Simulation summary

Compound  Symmetry  System  Functional  Remark  Result
Y2Ni4ZnAs3  P-4m2  neutral Ni vacancy (site 1 of 3), 30-atom cell  DFT-HSE06  -  N(E) within ~0.4 eV of E_F 0.357 states/eV per atom
ScCoTiSi₂  C2/m, no. 12  neutral vacant silicon site (Va_Si) (3-fold site), 30-atom cell  DFT-r2SCAN  -  N(E) within ~0.4 eV of E_F 0.666 states/eV per atom
W₅GeSi₉  I4mm, no. 107  niobium replacing tungsten (Nb_W) (site 1 of 5), 10% Nb  rev-vdW-DF2  -  N(E) within ~0.4 eV of E_F 0.183 states/eV per atom
La₃Pd₂CuAl₃  P31m, no. 157  zirconium replacing lanthanum (Zr_La), 1 in 9  DFT-PBEsol  -  N(E) within ~0.4 eV of E_F 0.566 states/eV per atom
La₅Pt₂Sn  Fmmm, no. 69  neutral vacant lanthanum site (Va_La) (site 1 of 3), 32-atom cell  mBEEF  -  N(E) within ~0.4 eV of E_F 0.965 states/eV per atom
HfCoGe  P4/nmm, no. 129  neutral vacant cobalt site (Va_Co), 24-atom cell  DFT-HSE06  -  N(E) within ~0.4 eV of E_F 0.389 states/eV per atom
TaMoN  P4/nmm, no. 129  zirconium replacing tantalum (Zr_Ta), 1 in 8  DFT-HSE06  -  N(E) within ~0.4 eV of E_F 0.208 states/eV per atom
Hf₄MnRh₃  P4/mmm, no. 123  nickel replacing rhodium (Ni_Rh) (next to 8 Hf and 6 Rh), 1 in 12  BEEF-vdW  -  N(E) within ~0.4 eV of E_F 0.697 states/eV per atom
Ti3Ta2NbRu6  I4mm  neutral Ta-on-Ti antisite (site 2 of 3), 24-atom cell  r2SCAN+SOC  -  N(E) within ~0.4 eV of E_F 1.099 states/eV per atom
silver indium diselenide  R-3m, no. 166  -  DFT-PBEsol  -  N(E) within ~0.4 eV of E_F 0.355 states/eV per atom
Nb₂AlC MAX phase  P6₃/mmc, no. 194  calcium replacing niobium (Ca_Nb), 6.25% Ca  DFT-PBEsol  -  N(E) within ~0.4 eV of E_F 0.362 states/eV per atom
MgPtPdGe  F-43m, no. 216  -  GAM  -  N(E) within ~0.4 eV of E_F 0.448 states/eV per atom
β-Ti₃Au  Pm-3n, no. 223  -  DFT-r2SCAN  -  N(E) within ~0.4 eV of E_F 0.996 states/eV per atom
ZrInTe  P4/nmm, no. 129  -  DFT-PBEsol  -  N(E) within ~0.4 eV of E_F 0.540 states/eV per atom
Ru₇IrSi₈  Fmmm, no. 69  -  optB88-vdW  doubtful  N(E) within ~0.4 eV of E_F 0.355 states/eV per atom
Ba₂CuO₄  I4/mmm, no. 139  gold replacing copper (Au_Cu), 1 in 5  r2SCAN+rVV10  -  N(E) within ~0.4 eV of E_F 0.396 states/eV per atom
VIrCoGa  F-43m  neutral Ir vacancy, 32-atom cell  DFT-r2SCAN  -  N(E) within ~0.4 eV of E_F 0.530 states/eV per atom; spin polarization ratio near the Fermi energy 61.73 %; total magnetic moment per cell 13.02 μ_B; largest on-site spin moment 1.645 μ_B
TiNb3Co8  P3m1  -  DFT-PBEsol  -  N(E) within ~0.4 eV of E_F 1.441 states/eV per atom; spin polarization ratio near the Fermi energy -7.08 %; largest on-site spin moment 0.670 μ_B
Ni₆Zn₂Ge  P-62m, no. 189  neutral vacant nickel site (Va_Ni) (13-fold site), 27-atom cell  DFT-r2SCAN  -  N(E) within ~0.4 eV of E_F 0.819 states/eV per atom
Y₆Zn₅Sn  Immm, no. 71  -  DFT-HSE06  -  N(E) within ~0.4 eV of E_F 0.553 states/eV per atom
TaFeAs  Pnma, no. 62  scandium replacing tantalum (Sc_Ta), 1 in 8  DFT-HSE06  -  N(E) within ~0.4 eV of E_F 0.287 states/eV per atom
Ba₃CaMg₂  P4/mmm, no. 123  neutral vacant magnesium site (Va_Mg), 24-atom cell  DFT-HSE06  -  N(E) within ~0.4 eV of E_F 1.001 states/eV per atom
BaMgPdZn  R3m, no. 160  -  DFT-HSE06  -  N(E) within ~0.4 eV of E_F 0.473 states/eV per atom
NiAs-type aluminum arsenide  P6₃/mmc, no. 194  nickel replacing aluminum (Ni_Al), 1 in 18  DFT (LDA)  -  N(E) within ~0.4 eV of E_F 0.270 states/eV per atom
Ti₂Pt₂SeS₃Te₄  P1, no. 1  -  rev-vdW-DF2  doubtful: it relaxed to a cell whose proportions differ from the given one's by over 8%  N(E) within ~0.4 eV of E_F 0.292 states/eV per atom; enthalpy of mixing ΔH_mix from the Cm end members TiPtSe₂Te₂ and TiPtS₂Te₂ -5.362 meV/atom
L12 PdCu₃  -  gold replacing copper (Au_Cu), 3.7% Au  MS-PBEl  -  N(E) within ~0.4 eV of E_F 0.390 states/eV per atom
Re₃SnS₄Te₄  R3m, no. 160  arsenic replacing sulfur (As_S) (next to 3 Re), 1 in 16  DFT-PBEsol  -  N(E) within ~0.4 eV of E_F 0.415 states/eV per atom
Cu₂InBi₂Se₂O₄  I4/mmm, no. 139  -  HSEsol  -  N(E) within ~0.4 eV of E_F 0.183 states/eV per atom
YNbAsO  P4/nmm, no. 129  neutral yttrium antisite on the niobium site (Y_Nb), 32-atom cell  DFT-r2SCAN  -  N(E) within ~0.4 eV of E_F 0.397 states/eV per atom
HfPdAu₂  Pmmn, no. 59  -  DFT-r2SCAN  -  N(E) within ~0.4 eV of E_F 0.385 states/eV per atom
RhIn2S4  Imma  -  MS-PBEl  -  N(E) within ~0.4 eV of E_F 0.248 states/eV per atom
Cr₆IrRh  Pm-3, no. 200  -  revTPSS  -  N(E) within ~0.4 eV of E_F 1.402 states/eV per atom